formula  space group  case  theory  remark  engineering tensile strain at the peak stress [%]
boron nitride  P6₃/mmc, no. 194  layered hexagonal structure, in tension along [0001], other stresses relaxed  optB88-vdW  not checked against measurements  17.5
NiSi  Pnma  MnP-type structure, axes b < a < c, in tension along [010], other stresses relaxed  GGA-PBEsol  not checked against measurements; not well converged with the k-mesh, so an early peak may not be real  16.4